With scalar-relativistic r2SCAN, we obtain for the germanium–iodine neutral-atom pair in isolation (lowest electronic state found, positive if the I end is positive) a dipole moment μ at an interatomic distance of 0.7 Å of 0.84 D, a dipole moment μ at an interatomic distance of 0.8 Å of 0.20 D, a dipole moment μ at an interatomic distance of 0.9 Å of 0.97 D, a dipole moment μ at an interatomic distance of 1 Å of 1.65 D, a dipole moment μ at an interatomic distance of 1.1 Å of 2.08 D and a dipole moment μ at an interatomic distance of 1.2 Å of 2.31 D.

Calculations on Al(Me-amd)I2/Al<sub>3</sub>Sc(111) (Al/Sc termination) (Me-amd: N,N'-dimethylacetamidinate) with detailed balance with unit sticking on r2SCAN+rVV10//rev-vdW-DF2 (remark: the same calculation in rev-vdW-DF2 missed its lab check on binding energies; an adsorbate has partly split; some starts fell apart, so it may be short-lived) yield a log10 k<sub>des</sub>(200 °C) in s⁻¹ of -1.9, a log10 k<sub>des</sub>(300 °C) in s⁻¹ of 1.8 and a log10 k<sub>des</sub>(400 °C) in s⁻¹ of 4.3.

With optB88-vdW//rev-vdW-DF2, we obtain for the reaction HCOOH* → COOH* + H* on Ru(0001) precovered with 1.3 PhEt per nm² (1.59 nm² cell, PhEt: ethylbenzene) (remark: not checked against measurements) a ΔE of reaction with adsorbates at infinite separation of -0.98 eV.

Calculations on a C atom (bonded to 3 H and N; one of 2 alike) of intact adsorbed HNMe2 on adsorbate-free Rh(111) (coverage 1.01 per nm²) with PBEsol ΔSCF on r2SCAN+rVV10 geometries (remark: not checked against measurements) yield a core-level C 1s binding-energy shift (relative to C bonded to 3 H and N in gaseous HNMe2, after adding the adsorbate-free surface's work function) of -0.72 eV.

Calculations on the gas-phase reaction GeH2I2 → GeHI2 + H with ωB97M-V//PBE0-D3(BJ) yield a bond dissociation enthalpy at 298 K of 316.5 kJ/mol, a ΔG (298 K, 1 bar) of 279 kJ/mol, a ΔG (500 K, 1 bar) of 254 kJ/mol and a ΔG (700 K, 1 bar) of 227 kJ/mol.

With RPBE//PBE0-D3(BJ), we obtain for the gas-phase reaction Al(CH3CH(CH3)O)(N(CH3)2)2 → AlH(N(CH3)2)2 + CH3C(CH3)O (remark: the same calculation in ωB97M-V missed its lab check on main-group barriers) an enthalpy of activation at 298 K for a single step of 135.1 kJ/mol.

Calculations on the aqueous-phase ligand substitution step [Cu(H<sub>2</sub>O)<sub>6</sub>]²⁺ + C<sub>2</sub>H<sub>4</sub>N<sub>4</sub> ⇄ [Cu(C<sub>2</sub>H<sub>4</sub>N<sub>4</sub>)(H<sub>2</sub>O)<sub>5</sub>]²⁺ + H<sub>2</sub>O (ligand, in any protonation state: 3-amino-1,2,4-triazole) with ωB97M-V/SMD//B3LYP-D4 with 12 explicit outer waters (remark: this method missed its lab check; the method's mean absolute error on like measurements is 1.8 log units) yield a log10 K<sub>assoc</sub> at T = 25 °C of 5.6 and a standard reaction free energy ΔG° at 25 °C of -31.8 kJ/mol.

With r²SCAN, we obtain for a Zn atom (bonded to 4 O; 3.43 Å from the defect) at an O vacancy holding one H (charge +1; as H on metal; the missing O was bonded to 1 Ga and 2 Zn; nearest metals Ga at 1.7 Å, Zn at 1.9 Å, Zn at 2.9 Å, Ga at 3.4 Å and Zn at 3.4 Å) in amorphous phase of In-Ga-Zn-O with 1:1:4 cation stoichiometry (remark: not checked against measurements; a learned potential made the glass; without the cell's charged background, about 0.2 eV higher per unit of positive charge; with the core hole its sign may differ) a Zn 1s XPS binding energy shift (initial-state approximation) referenced to the mean of all Zn sites in the defect-free film of -0.05 eV and a Zn 1s binding energy shift in the initial-state approximation, relative to the same atom without the defect of 0.05 eV.

Calculations on interstitial Bi in amorphous SiO<sub>2</sub> (charge -1, mean over cells' lowest sites) with r²SCAN (remark: a learned potential made the glass) yield a Bader partial charge of bismuth of 0.05 e and a spin moment of the whole cell (N↑ − N↓) of 1 μ_B.

Calculations on an isolated [0001] wire in vacuum, 0.65 nm in diameter, of NbSi<sub>2</sub> [P6<sub>2</sub>22, No. 180] (15 atoms per repeat, as Nb5Si10, 300 K, current along the wire) with RPBE on rescaled r2SCAN geometries (remark: not checked against measurements; partly reconstructed from the ideal cut) yield a ballistic conductance G with a rigid -0.2 eV shift of the Fermi level of 2.71 G₀, a ballistic conductance G with a rigid -0.1 eV shift of the Fermi level of 2.96 G₀, a ballistic conductance G with a rigid +0.1 eV shift of the Fermi level of 2.81 G₀ and a ballistic conductance G with a rigid +0.2 eV shift of the Fermi level of 2.16 G₀.

With r²SCAN, we obtain for a Ga atom (bonded to 4 O; 2.85 Å from the defect) at an O vacancy holding one H (charge +1; as H on metal; the missing O was bonded to 2 Ga and 1 Zn; nearest metals Ga at 1.8 Å, Zn at 2.0 Å, Ga at 2.8 Å, Zn at 3.2 Å and In at 3.3 Å) in amorphous InGaZnO4 (remark: not checked against measurements; a learned potential made the glass; without the cell's charged background, about 0.2 eV higher per unit of positive charge; with the core hole its sign may differ) a Ga 1s XPS binding energy shift (initial-state approximation) referenced to the mean of all Ga sites in the defect-free film of -0.06 eV and a Ga 1s binding energy shift in the initial-state approximation, relative to the same atom without the defect of -0.16 eV.

Calculations on gaseous AlH(vinyl) (name: hydrido(vinyl)aluminium) with ωB97X-D3(BJ) yield a zero-point vibrational energy (ZPVE) of 1.295 eV, a harmonic frequency of the softest vibrational mode of 190 cm⁻¹ and an ω<sub>max</sub> (harmonic) of 3195 cm⁻¹.

Calculations on gaseous (CH3)2CHNHC(CH3)NC(CH3)2 with ωB97M-V//ωB97X-D3(BJ) (remark: not checked against measurements) yield an adiabatic electron affinity (EA_a) of 0.03 eV.

With ωB97M-V//PBE0-D3(BJ), we obtain for the gas-phase reaction BCl2(NEt2) → BHCl2 + EtN=CHMe (remark: not checked against measurements) an enthalpy change of the reaction at 298 K of 213.1 kJ/mol, a ΔG (298 K, 1 bar) of 156 kJ/mol, a ΔG (500 K, 1 bar) of 116 kJ/mol and a ΔG (700 K, 1 bar) of 76 kJ/mol.

With ωB97M-V//ωB97X-D3(BJ), we obtain for the SiH(CH<sub>3</sub>)<sub>3</sub>···O pre-reaction complex for gas-phase abstraction leading to SiH(CH<sub>2</sub>)(CH<sub>3</sub>)<sub>2</sub> + OH (triplet) (remark: not checked against measurements) an enthalpy relative to the separated reactants at 298 K of -6.2 kJ/mol.

Calculations on P21/c Hf<sub>0.5</sub>Zr<sub>0.5</sub>O<sub>2</sub> with 3.12% of the cations replaced by Ba, charge-balanced by O vacancies at 1.56% site concentration (clamped to the polar phase's (001) plane at +1% biaxial strain, in its own lowest orientation, one quasi-random Zr16Hf15BaO63 cell) with r2SCAN+rVV10 (remark: not checked against measurements) yield a direction-averaged clamped-strain static permittivity of 19.6, a clamped out-of-plane static dielectric constant with the long axis normal to the film and the 2-fold axis in-plane of 16.4, a mean high-frequency relative permittivity of 4.75, a lowest principal low-frequency permittivity at constant strain, electronic plus ionic of 16.0, an intermediate principal clamped static permittivity ε^S of 21.3 and a maximum principal static dielectric constant, strain-clamped of 21.5.